Calculated properties

formula; space group; system; functional; remark; result
A15 Ti₃Pd; -; platinum substitutional on palladium (PtPd), 1 out of 8; EV93; -; density of states within about 0.4 eV of the Fermi level 1.321 states/eV per atom
BaMg2PtAg; Fmm2; -; rev-vdW-DF2; -; density of states within about 0.4 eV of the Fermi level 0.430 states/eV per atom
RuCo2Cu; I-4m2; neutral Cu vacancy, 36-atom cell; DFT-PBEsol; doubtful; "density of states within about 0.4 eV of the Fermi level 1.491 states/eV per atom; spin polarisation near the Fermi level -3.32 %; net spin moment of the cell 3.51 μB; largest spin moment on one atom 0.934 μB"
tetragonal Zr₂InSn; P4/mmm; -; DFT (LDA); -; density of states within about 0.4 eV of the Fermi level 0.585 states/eV per atom
Ba2CuO3; Immm; Mo substituting for Cu, 1 in 5; DFT-r2SCAN; -; density of states within about 0.4 eV of the Fermi level 0.187 states/eV per atom
tetragonal Pd₂NiAu; P4/mmm; zinc substitutional on gold (ZnAu), 1 out of 8; DFT-PBEsol; -; "density of states within about 0.4 eV of the Fermi level 1.126 states/eV per atom; net spin moment of the cell 9.944 μB; largest spin moment on one atom 0.831 μB"
NbZn2Ga; P4/mmm; neutral Nb-on-Ga antisite, 32-atom cell; DFT-r2SCAN; -; density of states within about 0.4 eV of the Fermi level 0.280 states/eV per atom
monoclinic Zr₂WCrMo₂; C2/m; -; DFT-PBEsol; -; "density of states within about 0.4 eV of the Fermi level 0.659 states/eV per atom; energy of mixing from Zr2WMo3 and Zr2WCr3 in the R-3m structure 8.496 meV/atom"
tetragonal Ru₂PtGa₄; I4/mmm; nickel substitutional on platinum (NiPt), 1 out of 4; r2SCAN+rVV10; -; density of states within about 0.4 eV of the Fermi level 0.353 states/eV per atom
tetragonal ThCo₉Si₂; I4₁/amd; -; DFT-r2SCAN; -; "density of states within about 0.4 eV of the Fermi level 0.998 states/eV per atom; spin polarisation near the Fermi level -51.20 %; largest spin moment on one atom 1.464 μB"
monoclinic CuIn₄; C2/m; neutral nitrogen interstitial (Nᵢ), calculated in a cell of 30 atoms; DFT-r2SCAN; -; density of states within about 0.4 eV of the Fermi level 0.362 states/eV per atom
LaPtSn2; P21/m; -; DFT-r2SCAN; -; density of states within about 0.4 eV of the Fermi level 0.355 states/eV per atom
TaO2; P21/c; -; DFT-PBEsol; -; density of states within about 0.4 eV of the Fermi level 0.148 states/eV per atom
trigonal Ba₅V₅O₁₄; P-3m1; yttrium substitutional on barium (Y_Ba) (9-fold site), 1 out of 5; DFT-PBEsol; -; "density of states within about 0.4 eV of the Fermi level 0.397 states/eV per atom; spin polarisation near the Fermi level 40.83 %; net spin moment of the cell 5.49 μB; largest spin moment on one atom 1.507 μB"
FeCo2Ga4; I4/mmm; neutral Co-on-Fe antisite, 28-atom cell; DFT-PBEsol; -; "density of states within about 0.4 eV of the Fermi level 0.551 states/eV per atom; spin polarisation near the Fermi level 0.52 %; net spin moment of the cell 1.59 μB; largest spin moment on one atom 0.411 μB"
hexagonal YCu₄Ga₆; P-6m2; -; MS0; -; density of states within about 0.4 eV of the Fermi level 0.309 states/eV per atom
SrCaPd6Ga; Cm; -; BEEF-vdW; -; "density of states within about 0.4 eV of the Fermi level 0.363 states/eV per atom; energy of mixing from Ca2Pd6Ga and Sr2Pd6Ga in the C2/m structure 3.150 meV/atom"
EuB6; Pm-3m; neutral Eu vacancy, 28-atom cell; WC; -; "density of states within about 0.4 eV of the Fermi level 0.505 states/eV per atom; spin polarisation near the Fermi level 78.02 %; net spin moment of the cell 20.33 μB; largest spin moment on one atom 6.806 μB"
ScMnRh2; P4/mmm; Zr substituting for Sc, 1 in 8; DFT (LDA); -; "density of states within about 0.4 eV of the Fermi level 0.520 states/eV per atom; spin polarisation near the Fermi level 39.13 %; net spin moment of the cell 34.98 μB; largest spin moment on one atom 3.765 μB"
orthorhombic Mg₂RhIn; Cmcm; -; AM05; -; "density of states within about 0.4 eV of the Fermi level 0.432 states/eV per atom; energy of mixing from Rh3In and Mg3In in the P63/mmc structure -202.6 meV/atom"
monoclinic Pt₄Ni₂GeSi₂; Pm; arsenic substitutional on silicon (AsSi) (site 2 of 2), 1 out of 8; DFT-HSE06; -; density of states within about 0.4 eV of the Fermi level 0.134 states/eV per atom
tetragonal Ti₃Pd₅; P4/mmm; magnesium substitutional on palladium (MgPd) (next to 5 Pd and 5 Ti), 1 out of 20; DFT-PBEsol; -; density of states within about 0.4 eV of the Fermi level 0.774 states/eV per atom
tetragonal Ca₂IrAgC; P4/mmm; neutral carbon-site vacancy (VC), calculated in a cell of 30 atoms; DFT-r2SCAN; -; density of states within about 0.4 eV of the Fermi level 0.396 states/eV per atom
tetragonal La₂YGaN; P4/mmm; neutral lanthanum-site vacancy (VLa), calculated in a cell of 30 atoms; DFT-HSE06; -; density of states within about 0.4 eV of the Fermi level 0.401 states/eV per atom